Calculated properties

amorphous Ga-Zn mixed oxide with a molar Ga-to-Zn ratio of 1:1, hydroxyl's O at interstitial H (charge +1) by r²SCAN with a full core hole (remark: such values missed their lab check; a learned potential made the glass; some sites include a lasting rearrangement of the glass) -> O K-edge XAS onset energy averaged over 32 sites (at a cross section of 0.25 Mb, broadened by 1 eV, aligned to the experimental ZnO peak) 533.89 eV, lowest site-resolved O K-edge NEXAFS onset (32 sites, threshold of 0.25 Mb, spectra broadened by 1 eV and calibrated to the experimental peak of ZnO) 533.19 eV, 32-site maximum of the O K-shell photoabsorption threshold Eth (0.25 Mb crossing, 1 eV smearing, calibrated to the experimental ZnO peak position) 534.50 eV, site-to-site variation in the oxygen K-edge onset (1σ, 32 sites) 0.29 eV, onset energy E_onset of the O K absorption edge at 0.25 Mb (average of the 6 sites with a first coordination shell of 2 Ga, 1 eV broadening, calibrated against the measured ZnO peak) 534.03 eV, mean E_onset at the O K edge (12 sites bonded to 1 Ga + 1 Zn, threshold 0.25 Mb, broadening 1 eV, calibrated to expt. ZnO peak) 533.86 eV
amorphous HfO₂ with 6.7 F atoms/nm², surface Hf atom (bonded to 5 O and F, and to F of the adsorbate; 3.4 Å below the adsorbate-free surface's top heavy atom) beside intact adsorbed CHF3, coverage = 0.84/nm2 by HSE06 ΔSCF on r²SCAN+rVV10 geometries (remark: its lab check passed, but had no case like this; one small patch, and a learned potential made the glass; the surface is metastable, as it has a lower form; its calibration, in a metal, may not carry over; less sure for a transition metal in a compound) -> EB(Hf 4f7/2) (adsorbate-free surface E_vac = 0, calibrated to one experimental line) 22.67 eV
N-substituted o-HfO₂ (Pca2₁, polar) with N on 3.12% of anion sites and compensating vacancies on 1.56% of O sites, (001) thin film biaxially strained by -2%, Hf₃₂O₆₁N₂ simulation cell, single-domain state, x_1 along the long axis, x_3 along P measured from fluorite by r²SCAN+rVV10 -> clamped-ion piezoelectric stress constant e33 0.64 C m⁻², e33 (internal-strain contribution) -1.18 C m⁻², C33 (clamped-ion) 476 GPa
amorphous Ga-Zn oxide (Ga:Zn = 1:5), Zn atom (bonded to 5 O; 3.85 Å from the defect) at an O vacancy with one H 2.6 Å away (charge -1; as H on metal; the missing O was bonded to 1 Ga and 2 Zn; the metals nearest to the vacant site are Zn at 1.4 Å, Zn at 1.5 Å, Zn at 1.8 Å, Ga at 2.5 Å and Zn at 2.9 Å) by LAK on r²SCAN geometries (remark: such values missed their lab check; a learned potential made the glass; it may ionize in a larger cell; metals trap two of the electrons, and in HSE06 such forms are almost never as stable as charge +1; the sign means little, as η is near 1) -> ⁶⁷Zn quadrupole coupling C_Q (eQV_zz/h) 12.6 MHz
delafossite platinum cobalt oxide, monocrystalline with (112̄0) top facet, current flow along [11̄00], zero surface specularity by r²SCAN + a Boltzmann size-effect model (remark: not checked against measurements; its bulk resistivity comes from a calculation that missed its lab check) -> electrical resistivity as a 5 nm thin film at 295 K 27.7 μΩ·cm, electrical resistivity as a 10 nm thin film at 295 K 14.9 μΩ·cm, electrical resistivity as a 20 nm thin film at 295 K 8.46 μΩ·cm
dissociation of adsorbed Si₃H₈ into adsorbed SiH₃SiH₂SiH₂ and H on O-covered, Si-terminated tetragonal WSi₂(112) (12.9 O nm⁻²), surface cell area 1.24 nm² by rev-vdW-DF2 (remark: not checked against measurements; the surface itself rearranges; it may split as it lands; may include a further rebuilding of the surface) -> ΔEr (each adsorbed species calculated separately) -0.31 eV
the reaction H2O* → OH* + H* on Ru(10-15) precovered with 5.9 C2H5 per nm², 1.35 nm² cell by harmonic transition-state theory on RPBE//rev-vdW-DF2 (remark: the layer rearranges into a lower form than its reference; the layer has a lower arrangement that the search missed; the search may have missed a lower arrangement of the layer) -> 300 °C reverse rate constant per site at unit coverages, log10(k/s⁻¹) 1.9
isolated ZnO(0001) slab of 6 cation planes built from the P6_3mc wurtzite phase, 2×2 lateral cell of 36 Å², positive face decorated with OH⁻ and negative face with H⁺, 4 per face per cell by r²SCAN on r²SCAN+rVV10 geometries (remark: not checked against measurements; unsure, as the film's gap is nearly or fully closed in r2SCAN+rVV10; without spin, though a triplet is lower in r2SCAN+rVV10; some molecules are loosely bound and turn easily; sensitive to the arrangement of H) -> vacuum level difference between the polar faces (positive minus negative) -0.03 eV